cubic BaTiO3 [Pm-3m], (211) surface by r2SCAN → non-dissociative H2 adsorption energy with the r2SCAN functional -0.08 eV
wurtzite MgSe, (11-20) facet by r2SCAN → non-dissociative H2 adsorption energy with the r2SCAN functional -0.12 eV
ScVGe [I4/mmm], (001) facet by r2SCAN → non-dissociative H2 adsorption energy with the r2SCAN functional -0.13 eV
ScIn [P4/mmm], (110) surface by r2SCAN → non-dissociative H2 adsorption energy with the r2SCAN functional -0.22 eV
Na2Gd2Sb2Se9 [C2/m], (20-1) surface by r2SCAN → non-dissociative H2 adsorption energy with the r2SCAN functional -0.14 eV
YNiGe2 [Cmcm], (010) facet by r2SCAN → non-dissociative H2 adsorption energy with the r2SCAN functional -0.15 eV
YTi2N3 [Immm], (010) surface by r2SCAN → non-dissociative H2 adsorption energy with the r2SCAN functional -0.09 eV
ZnBe2S3 [Fdd2], (010) facet by r2SCAN → non-dissociative H2 adsorption energy with the r2SCAN functional -0.08 eV
ZrGe [Pnma], (001) facet by r2SCAN → non-dissociative H2 adsorption energy with the r2SCAN functional -0.36 eV
Sc3GeS2 [Immm], (103) facet by r2SCAN → non-dissociative H2 adsorption energy with the r2SCAN functional -0.22 eV
KSbO3-type Bi3Ru3O11, (111) facet by r2SCAN → non-dissociative H2 adsorption energy with the r2SCAN functional -0.27 eV
HfTaGe [I4/mmm], (001) surface by r2SCAN → non-dissociative H2 adsorption energy with the r2SCAN functional -0.29 eV
Ca3Ag2Al7 [R-3m], (10-11) facet by r2SCAN → non-dissociative H2 adsorption energy with the r2SCAN functional -0.10 eV
SrMg8Al4 [I4/mmm], (100) facet by r2SCAN → non-dissociative H2 adsorption energy with the r2SCAN functional -0.10 eV
ordered AgTe0.5S1.5 [Cc], (010) facet by r2SCAN → non-dissociative H2 adsorption energy with the r2SCAN functional -0.06 eV
Y3InN2 [P6_3/mmc], (10-10) facet by r2SCAN → non-dissociative H2 adsorption energy with the r2SCAN functional -0.10 eV
Zr2AlGe [P2_1/m], (010) facet by r2SCAN → non-dissociative H2 adsorption energy with the r2SCAN functional -0.40 eV
Zr3Si [P4_2/n], (110) facet by r2SCAN → non-dissociative H2 adsorption energy with the r2SCAN functional -0.40 eV
CaB2C6 [P6/mmm], (0001) surface by r2SCAN → non-dissociative H2 adsorption energy with the r2SCAN functional -0.22 eV
Nb3WMo [I4mm], (001) facet by r2SCAN → non-dissociative H2 adsorption energy with the r2SCAN functional -0.25 eV
AgMg2InTe4 [I-42m], (102) facet by r2SCAN → non-dissociative H2 adsorption energy with the r2SCAN functional -0.09 eV
Ag2MgGeTe4 [I-4], (110) facet by r2SCAN → non-dissociative H2 adsorption energy with the r2SCAN functional -0.13 eV
CaNbO4 [P-1], (110) facet by r2SCAN → non-dissociative H2 adsorption energy with the r2SCAN functional -0.10 eV
MgZn2S3 [Cmc2_1], (100) facet by r2SCAN → non-dissociative H2 adsorption energy with the r2SCAN functional -0.06 eV